Computed values

Stillinger-Weber (force field) gives metacinnabar (HgS) (lattice fixed to that of CdS) an isotropic shear modulus μ (Hill approximation) of 24.27 GPa, an aggregate Young's modulus Y (VRH) of 65.37 GPa, a stiffness matrix element C11 of 95.42 GPa, a stiffness matrix element C12 of 59.08 GPa, a stiffness matrix element C44 of 29.45 GPa and a Voigt-Reuss-Hill Poisson ratio ν_VRH of 0.347. Experiment gives unstrained HgS (cubic, F-43m) a C11 of 81.3 GPa, a C12 of 62.2 GPa and a C44 of 26.4 GPa.